First-principles data

[LAK ΔSCF on r2SCAN geometries] amorphous InGaZnO4 (cooled at 270 K/ps), In atom (with a share of the trapped electrons; neighbours O at 2.14, 2.28, 2.29, 2.37 and 2.50 Å; nearest metal Zn at 2.75 Å; 2.65 Å from the defect) at interstitial H (charge -1; as a hydroxyl; nearest metals Zn at 2.4 Å, Ga at 2.4 Å, Ga at 2.5 Å, In at 2.7 Å and Zn at 2.7 Å) (remark: not checked against measurements; a learned potential made the glass; the structure isn't a minimum in HSE06; it may ionize in a larger cell; metals trap two of the electrons, and in HSE06 such forms are almost never as stable as charge +1; without the cell's charged background, about 0.2 eV higher per unit of positive charge): ΔBE(In 3d) relative to the In mean in the defect-free film = -0.85 eV